PBE0-D3(BJ)//ωB97X-D3(BJ) predicts that gaseous MoO2ClI (name: chloroiododioxomolybdenum) (remark: not checked against measurements; includes a large, rough spin-orbit shift) has an adiabatic ionization energy of 10.10 eV.

DFT-HSE06 predicts that polar Pca2₁ Hf0.5Zr0.5O2 containing Bi on 18.8% of cation sites together with compensating O-site vacancies on 4.69% of O sites (fully relaxed Hf13Zr13Bi6O61 supercell, one special quasi-random structure) (remark: not checked against measurements) has a mean optical dielectric constant of 4.78.

harmonic transition-state theory on rev-vdW-DF2 gives the reaction Ir(CH2CHCHCH2)(Cp)* + O* → Ir(cyclo[CCHCHCHCH])(CH2CHCHCH2)* + OH* on Ir(211) (remark: this method missed its lab check on barriers; the barrier may be far too high, as the path may not begin at the reactant's lowest pose) a log10 of the forward reaction rate per site in s⁻¹ at unit coverages and 200 °C of -0.5, a log10 of the forward reaction rate per site in s⁻¹ at unit coverages and 300 °C of 1.9, a log10 of the forward reaction rate per site in s⁻¹ at unit coverages and 400 °C of 3.6 and a log10(k_rev/s⁻¹) at 300 °C, per site at unit coverages of -12.3.

RPBE ΔSCF on r2SCAN+rVV10 geometries predicts that a C atom (in C2H5S; bonded to 3 H and C) of reacted EtSH (split into C2H5S (on Mo) and H (on Mo)) on Mo(110)-(2×1)-O (θ = 1/2, 3-fold hollow sites) (adsorbed at an areal density of 0.89/nm²) (remark: not checked against measurements; other products may be lower; the hole is probably overscreened in this small cell) has a core-level C 1s binding-energy shift (relative to C bonded to 3 H and C in gaseous EtSH, after adding the adsorbate-free surface's work function) of -0.91 eV.

DFT-HSE06 gives H adatom on freestanding monolayer 1T-HfSe2 (remark: depends on the cell's size; not checked against measurements) an E_form (neutral, from H2 gas) of 1.27 eV.

scalar-relativistic PBE0 gives an isolated pair of neutral Xe and Tl atoms (lowest electronic state found, head-on collision, by centre-of-mass energy) (remark: not checked against measurements; lacks spin-orbit coupling, which matters here) a classical turning point at 1 eV of 2.675 Å, a classical turning point at 3 eV of 2.357 Å, a classical turning point at 10 eV of 1.988 Å, a classical turning point at 30 eV of 1.658 Å and a classical turning point at 100 eV of 1.324 Å.

RPBE//r2SCAN+rVV10 gives the reaction Zr* + F* + H(Me2amd)(g) → Zr(Me2amd)* + HF(g) (Me2amd = N,N'-dimethylacetamidinate) at the added Zr atom (originally bonded to 6 F) on β-ZrF4(100) bearing one additional ZrF4 unit (cell area 1.54 nm²) (remark: not checked against measurements) a reaction energy for uptake of the ligand of 0.36 eV.

PBEsol on rescaled r2SCAN geometries predicts that a free-standing 1.07 nm thick (001) film of TiSi2 (space group Fddd) (with a the shortest axis and c the longest, 5 atomic layers, with 5.1 O atoms/nm² adsorbed in an ordered layer on the top face, 300 K, current along [100]) (remark: not checked against measurements) has a ballistic electrical conductance per unit width with a rigid -0.2 eV shift of the Fermi level of 5.76 G₀/nm, a ballistic electrical conductance per unit width with a rigid -0.1 eV shift of the Fermi level of 6.22 G₀/nm, a ballistic electrical conductance per unit width with a rigid +0.1 eV shift of the Fermi level of 6.53 G₀/nm and a ballistic electrical conductance per unit width with a rigid +0.2 eV shift of the Fermi level of 7.17 G₀/nm.

r2SCAN+rVV10 gives Mg-doped tetragonal (P42/nmc) Hf0.5Zr0.5O2 with Mg on 3.12% of cation sites and compensating vacancies on 1.56% of O sites (in-plane lattice fixed to the polar phase's (111) plane at +3% biaxial strain, most stable orientation of this phase, one Zr16Hf15MgO63 special quasirandom structure) (remark: the tetragonal cell is distorted, and is tetragonal only on average) an effective coordination number around Mg of 4.6, a mean bond length of magnesium atoms of 2.051 Å, an effective coordination number around Hf of 6.4, a mean bond length of hafnium atoms of 2.129 Å, an effective coordination number around Zr of 6.4 and a mean bond length of zirconium atoms of 2.144 Å.

r2SCAN+rVV10 predicts that BuOH adsorbed on TiN(111), with a full layer of O in the places of the next N (undissociated, 1.08 molecules/nm²) (remark: not checked against measurements; an idealized termination; a bond of the surface opens) has an adsorption energy (negative if bound) of -0.74 eV.

rev-vdW-DF2 gives CH3NC(CH3)NCH2 adsorbed on Co(0001) (remark: this method missed its lab check) an adsorption energy E_ads (negative = bound) of -2.52 eV and a formation energy E_f with respect to gaseous CH4, NH3 and H2 of 3.62 eV.

DFT-r2SCAN gives an In atom (neighbours O at 2.09, 2.16, 2.17 and 2.17 Å; nearest metal Zn at 2.99 Å; 1.67 Å from the defect) with the most spin in its sphere at an O vacancy (charge +1; the missing O was bonded to 2 In and 2 Zn; nearest metals In at 1.7 Å, Zn at 2.2 Å, Zn at 2.5 Å, In at 2.6 Å and Zn at 2.9 Å) in amorphous In-Zn-O with In:Zn = 1:2 (remark: not checked against measurements; a learned potential made the glass; it may ionize in a larger cell; this method's Ga and In couplings were 30 to 70% too small in two measured radicals; the isotropic part lacks core polarization; this form is never the stable one in HSE06) a ¹¹⁵In hyperfine tensor average (Axx + Ayy + Azz)/3 of 2645 MHz, a principal ¹¹⁵In hyperfine coupling constant of least magnitude of 2559 MHz, an intermediate-magnitude principal value of the ¹¹⁵In hyperfine tensor of 2561 MHz and an A_max(¹¹⁵In) (hyperfine principal value of largest magnitude) of 2814 MHz.

PBE0-D3(BJ)/SMD//B3LYP-D4 predicts that the splitting of the Si–O linkage of SiF3-OSi(NH2)3 (a molecular model of silicon oxynitride) by the HF2⁻ anion in aqueous media (3 additional explicit water molecules, 1 M etchant, associative mechanism, second alternative to the lowest pathway found) (remark: this method missed its lab check; rough, as a constrained structure stands in for a saddle) has a ΔG‡ at 25 °C (maximum rise in G from the reactants or any prior minimum) of 60.3 kJ mol⁻¹.

PBEsol on r2SCAN+rVV10 geometries gives perovskite (BaTiO3)_8 containing 5 substitutional Ca at Ba positions (a single unstressed quasirandom supercell of Pmm2 symmetry, pseudocubic cell edges a ≤ b ≤ c) (remark: this method missed its lab check) an aa component of the electronic dielectric tensor of 6.07, an ε∞ (E ∥ b) of 6.09 and a cc component of the high-frequency dielectric tensor ε∞ of 5.40.

r2SCAN ΔSCF predicts that a Ga atom (with a share of the trapped electrons; neighbours O at 1.89, 1.90 and 1.96 Å; nearest metal Zn at 2.52 Å; 1.57 Å from the defect) at an O vacancy (charge 0; the missing O was bonded to 1 Ga and 2 Zn; nearest metals Ga at 1.6 Å, Zn at 1.7 Å, Zn at 2.4 Å, Zn at 2.8 Å and Zn at 2.8 Å) in amorphous Ga-Zn oxide (Ga:Zn = 1:5) (remark: not checked against measurements; a learned potential made the glass) has a core-electron binding energy shift ΔCEBE of Ga 2p from the Ga mean in the defect-free film of -0.80 eV.

HSE06 ΔSCF on r2SCAN geometries gives Li_In in bixbyite diindium trioxide (charge -2, on the In site with 6 O at 2.13 to 2.23 Å, atom: In with 6 O at 2.12 to 2.23 Å, 3.4 Å from the defect) (remark: such values missed their lab check, which had only other elements) an In 3d binding energy shift with respect to the corresponding site in the pristine bulk of -0.89 eV and a ΔEB(In 3d) relative to the perfect-crystal In site average of -0.93 eV.

transition-state theory on r2SCAN+rVV10 gives the reaction N-H* + BCl3 → N-BCl2* + HCl (first ligand exchange) on (NH2 + H)/Si(100)-(2×1) at one pair per dimer with all NH2 along the same edge of the row (simulation cell of area 1.18 nm²) (remark: this method missed its lab check on barriers; the products lie above the transition state) a common logarithm of the rate coefficient in s⁻¹ for reaction from the adsorbed state at T = 100 °C of 9.2, a common logarithm of the rate coefficient in s⁻¹ for reaction from the adsorbed state at T = 200 °C of 9.9, a common logarithm of the rate coefficient in s⁻¹ for reaction from the adsorbed state at T = 300 °C of 10.4 and a common logarithm of the rate coefficient in s⁻¹ for reaction from the adsorbed state at T = 400 °C of 10.7.

r2SCAN+rVV10 predicts that the ligand transfer O* + SO2Cl2 → O-SO2Cl* + Cl*, which hands Cl to a top Zn atom (originally bonded to 3 O) on bare wurtzite ZnO(10-10) (1.34 nm² cell) (remark: not checked against measurements) has an intrinsic activation energy (relative to the adsorbed reactant) of 0.43 eV, a saddle-point energy relative to the separated reactants of -0.38 eV, a reverse barrier of 2.74 eV and an effective barrier, defined as the largest rise from any state to a later state of 0.43 eV.

PBE0-D3(BJ) gives gaseous CuCl(py) (py: pyridine) a Cu-Cl bond distance, center to ligand of 2.061 Å, a Cu-N bond distance, center to ligand of 1.881 Å, an IAO atomic charge at the Cu center of 0.55 e and a QTAIM atomic charge q(Cu) at the central atom of 0.53 e.

DFT-r2SCAN gives Cu at the Σ3 (112)[1-10] symmetric tilt grain boundary in fcc Rh (substituting for Rh 0.5 Å from the boundary plane, one solute atom per 0.71 nm²) (remark: this method missed its lab check) a solute binding energy relative to a substitutional site in bulk Rh, negative if bound of -0.08 eV.

scalar-relativistic r2SCAN predicts that an isolated pair of neutral Al and Sb atoms (lowest electronic state found, spin-unrestricted) has a difference between the numbers of majority- and minority-spin electrons at 0.2 Å of 0.00, a difference between the numbers of majority- and minority-spin electrons at 0.25 Å of 0.00, a difference between the numbers of majority- and minority-spin electrons at 0.3 Å of 2, a difference between the numbers of majority- and minority-spin electrons at 0.35 Å of 2, a difference between the numbers of majority- and minority-spin electrons at 0.45 Å of 2 and a difference between the numbers of majority- and minority-spin electrons at 0.5 Å of 2.

HISS predicts that fluorine incorporated in place of oxygen in a low-density amorphous InGaZnO4 network (mass density 5.53 g/cm³) (parent site O, CN = 3: Zn 1.96 Å, In 2.05 Å, In 2.07 Å, Fermi level: CBM, references: ½F2, ½O2) (remark: a learned potential made the glass; not checked against measurements; one site in one model; the ion has left its site, so it's more like an interstitial near a neutral vacancy) has a ΔEf (charge -1) of -1.03 eV.

binary-encounter-Bethe (BEB) theory on Hartree-Fock orbitals with an ωB97M-V threshold predicts that gaseous ZnClI (name: chloroiodozinc) (remark: not checked against measurements) has a σ_ion (total, electron impact, 12 eV) of 0.757 Å², a σ_ion (total, electron impact, 15 eV) of 2.63 Å², a σ_ion (total, electron impact, 20 eV) of 5.39 Å², a σ_ion (total, electron impact, 30 eV) of 8.47 Å², a σ_ion (total, electron impact, 50 eV) of 10.6 Å² and a σ_ion (total, electron impact, 70 eV) of 10.7 Å².

ωB97M(2)//PBE0-D3(BJ) predicts that the gas-phase reaction Rh(acac)(C4H6) → Rh(C4H6) + acac (C4H6: butadiene, acac: acetylacetonato) (remark: not checked against measurements) has a bond-breaking enthalpy at 298 K of 452.9 kJ mol⁻¹.